Computed values

| Formula | Case | Theory | Remark | Nuclear quadrupole coupling constant C_Q of ¹⁷O [MHz] | Electric-field-gradient (EFG) asymmetry η |
|---|---|---|---|---|---|
| amorphous InGaZnO4 (a-InGaZnO4) | O atom (bonded to 1 In, 1 Ga and 1 Zn; 3.22 Å from the defect) at an O vacancy holding one H (charge -1; as H on metal; the missing O was bonded to 3 In; nearest metals In at 1.9 Å, In at 2.0 Å, In at 2.2 Å, Zn at 3.0 Å and In at 3.1 Å) | r²SCAN | such values missed their lab check; a learned potential made the glass; it may ionize in a larger cell; metals trap two of the electrons, and in HSE06 such forms are almost never as stable as charge +1 | 4.28 | 0.06 |